Computed values

ScAl5N6 [R3], C substituting for N (site 4 of 4), 1 in 12; DFT-r2SCAN (remark: doubtful: it includes the strain energy of another functional's geometry); substitution energy: 4.5 eV
Ga3AlN4 [P3m1], Mg(Al) defect, 1 in 4; rSCAN (remark: doubtful: it includes the strain energy of another functional's geometry); substitution energy: 3.3 eV
MgY2 [R32], Sc(Y) defect (next to 4 Mg and 8 Y), 1 in 16; rev-vdW-DF2 (remark: doubtful: it includes the strain energy of another functional's geometry); substitution energy: 0.0 eV
PtTe [R-3m], Pd substituting for Pt, 1 in 14; PBE+D3(BJ); substitution energy: 0.1 eV
Se [P3121], Bi substituting for Se, 1 in 27; MACE-MPA-0+D3(BJ) (machine-learned potential) (remark: doubtful: it relaxed to a cell whose proportions differ from the given one's by over 8%); substitution energy: -0.2 eV
TiTaAl4 [Amm2], Ge substituting for Al (site 3 of 4), 1 in 24; DFT-r2SCAN (remark: doubtful: it includes the strain energy of another functional's geometry); substitution energy: 0.6 eV
willemite-II Si3N4 [I-43d], Al(Si) defect, 1 in 24; SevenNet-l3i5 (machine-learned potential); substitution energy: 0.2 eV
CuAu-ordered GaAlAs2, P(As) defect, 1 in 16; DFT-PBEsol; substitution energy: -0.2 eV
wurtzite ZnS [P63mc], N substituting for S, 1 in 18; SevenNet-l3i5 (machine-learned potential); substitution energy: 2.8 eV
Ga2InN3 [P3m1], Mg(In) defect, 1 in 4; DFT-PBEsol; substitution energy: -0.6 eV
orthorhombic LaScO3 [Pnma], Sr substituting for La, 1 in 8; DFT-PBE (remark: doubtful: it includes the strain energy of another functional's geometry); substitution energy: 3.4 eV
InScN2 [Cm], Ge substituting for N (site 2 of 6), 1 in 18; DFT (LDA) (remark: doubtful: it includes the strain energy of another functional's geometry); substitution energy: 4.1 eV
SrSi2 [P4_132], As(Si) defect, 1 in 16; DFT-r2SCAN; substitution energy: -0.2 eV
Au2P3 [C2/m], Cd(Au) defect (2-fold site), 1 in 12; DFT-r2SCAN; substitution energy: 0.6 eV
Hg3Zn3S4Se2 [P3m1], Cl(Se) defect (next to 4 Hg), 1 in 6; DFT (LDA) (remark: doubtful: it includes the strain energy of another functional's geometry); substitution energy: -0.1 eV
YAlPAs [Pmm2], S(P) defect, 1 in 8; SevenNet-l3i5 (machine-learned potential); substitution energy: -1.4 eV